First-principles data

HSE predicts that the (Sn$_{Hf}$ + Sn$_{Hf}$) complex in baddeleyite-type HfO$_{2}$ (minimum-energy configuration at every charge state) (remark: not checked against measurements) has a relaxation volume of the defect with charge 0 of 0.6 Å3, a strain derivative of the formation energy in charge state 0 under tensile biaxial strain in the (001) plane of 67 meV/% and a dE_f/dε (uniaxial stress ∥ [100], tensile ε > 0, q = 0) of 2 meV/%. HSE gives N$_{i}$ in theta-Al$_{2}$O$_{3}$ (at the global minimum of its migration energy profile) (remark: not checked against measurements) a relaxation volume in charge state -1 with the Fermi level at the valence band maximum of 8.5 Å3 and a relaxation volume of the defect with charge -1, electron chemical potential at the CBM of 1.2 Å3. r²SCAN predicts that the (Ti$_{Zr}$ + Ge$_{Zr}$) complex in baddeleyite (O$_{2}$Zr) (minimum-energy configuration at every charge state) (remark: the pair may not be bound; not checked against measurements) has a relaxation volume in charge state -3 with the Fermi level at the valence band maximum of 11.6 Å3 and a relaxation volume of the defect with charge -3, electron chemical potential at the CBM of 11.3 Å3. HSE gives the (Sc$_{Si}$ + B$_{Si}$) complex in 4H-CSi (minimum-energy configuration at every charge state) (remark: the pair may not be bound; not checked against measurements) a relaxation volume in charge state -2 with the Fermi level at the valence band maximum of 3.7 Å3, a relaxation volume of the defect with charge -2, electron chemical potential at the CBM of 3.0 Å3, a change in formation energy per unit tensile biaxial strain in the (001) plane for charge state -2 with the Fermi level at the valence band maximum of -103 meV/%, a rate of change of the formation energy with uniaxial-stress tensile strain along [100], q = -2, Fermi energy at the valence band edge, lowest value over orientations of -46 meV/% and a strain coefficient of the formation energy (tension positive) for uniaxial loading along [100] with free lateral relaxation, most positive over orientations, charge -2, Fermi level at E$_{V}$ of -31 meV/%. HSE predicts that Mo$_{i}$ in wurtzite GaN (space group P6$_{3}$mc) (at the global minimum of its migration energy profile) (remark: a rival form or path lies close; not checked against measurements) has a relaxation volume in charge state +2 with the Fermi level at the valence band maximum of 17.7 Å3 and a relaxation volume of the defect with charge +2, electron chemical potential at the CBM of 29.9 Å3.